Computed values

kesterite Cu2ZnGeS4 (I-4), Ca substituting for Zn, 1 in 5 / DFT-r2SCAN / substitutional energy: -1.81 eV
Co5 Ta1(100) surface (No. 65), 3.6 Å thick film / r2SCAN+rVV10 / net magnetic moment μ: 1.27 μB per atom
In1 S3 Y1 Zn1 (No. 63), cadmium substitutional on zinc (CdZn), sublattice concentration 1/6 / vdW-DF3-opt2 / calculated largest spacing between adjacent energy levels near the Fermi level: 1.848 eV / calculated E_LUMO − E_HOMO: 1.848 eV
Ca2 Mn1 O6 Sb1 (No. 11), platinum substitutional on manganese (PtMn), sublattice concentration 1/4 / HISS (remark: not the ground state; doubtful: the cell isn't fully relaxed) / calculated largest spacing between adjacent energy levels near the Fermi level: 0.559 eV / calculated E_LUMO − E_HOMO: 0.000 eV / net spin magnetization integrated over the cell: 13 μB / max. atomic spin moment m_s: 3.901 μB
Pb1 S2 Se1 Sn2 (No. 36) / rev-vdW-DF2 (remark: doubtful) / directionally averaged hole effective mass (harmonic mean): 0.509 m0
ZrAu3 (Pmmn), neutral Au interstitial, 32-atom cell, Zr-rich / DFT-r2SCAN / E_f: 4.56 eV
LaPdHg (P31m), Zn substituting for Pd (next to 6 Hg and 3 La), 1 in 9 / DFT-HSE06 / N(E) within ~0.4 eV of E_F: 0.562 states/eV per atom
BaZnP, (010) film, about 12 Å thick (on the ordered crystal's own axes), with Cu for the outermost Zn / DFT-PBEsol / E_vac − E_CBM: 2.38 eV
In3 Rh1 Sc3 Sn2(10-10) surface (No. 189), 12.7 Å thick film / DFT-r2SCAN / work function: 3.82 eV
As1 Ga4 In2 N5 (No. 143), neutral nitrogen vacancy (VN) (next to 4 Ga), 36-atom supercell, referenced to the pure elements / DFT-PBEsol / E_f: 3.15 eV
Mg2 Nb1 O6 Sc1 (No. 146), tin substitutional on niobium (SnNb), sublattice concentration 1/4 / HSE12s (remark: doubtful: the run may have ended in a false, metastable or unconverged electronic or spin state) / calculated largest spacing between adjacent energy levels near the Fermi level: 5.306 eV / calculated E_LUMO − E_HOMO: 0.000 eV / max. atomic spin moment m_s: 0.236 μB
Bi2 Mg1 Zr6(10-10) surface (No. 189), 20.2 Å thick film / SevenNet-0 (machine-learned potential) / surface energy per unit area: 1.01 J m-2
Mo6 Ta5 W1(001) surface (No. 71), 20.3 Å thick film / HISS / calculated electronic band gap: 0.00 eV
Ru3 Sc1 Ti2 (No. 123), neutral ruthenium vacancy (VRu) (next to 6 Ru and 8 Ti), 54-atom supercell, referenced to the pure elements / r2SCAN+SOC (remark: doubtful: it includes the strain energy of another functional's geometry) / E_f: 2.90 eV
ordered In0.5Al0.5P0.875As0.125 (No. 6) / DFT-PBEsol / calculated largest spacing between adjacent energy levels near the Fermi level: 1.143 eV / calculated E_LUMO − E_HOMO: 1.143 eV
Pt2 Sb3 Sn1 (No. 6), neutral platinum vacancy (VPt) (next to 4 Sb and 2 Sn), 24-atom supercell, referenced to the pure elements / DFT-HSE06 (remark: doubtful: it includes the strain energy of another functional's geometry) / E_f: 3.48 eV